Simulation summary

We ran SevenNet-l3i5 (machine-learned potential) on Ba2TiVO6 (space group P4/mmm) and found that its elastic modulus C44 is 96.97 GPa, its Poisson's ratio ν_H in the Hill approximation is 0.306, its longitudinal wave velocity of the polycrystalline aggregate is 6.380 km/s, its polycrystalline shear wave velocity is 3.373 km/s and its Debye temperature from elastic constants is 477.7 K.
When Bi6SeTe5 (space group P3m1) is calculated with PET-OMAD-S+D3(BJ) (machine-learned potential), the elastic modulus C44 is 39.00 GPa.
When Ni5Pd (space group P-3m1) is calculated with MACE-MPA-0 (machine-learned potential), the elastic modulus C44 is 58.27 GPa, the Poisson's ratio ν_H in the Hill approximation is 0.332, the longitudinal wave velocity of the polycrystalline aggregate is 5.555 km/s, the polycrystalline shear wave velocity is 2.788 km/s and the Debye temperature from elastic constants is 408.8 K.
When Li5AgO2S (space group P4/mmm) is calculated with MACE-MPA-0 (machine-learned potential), the elastic modulus C44 is 28.56 GPa.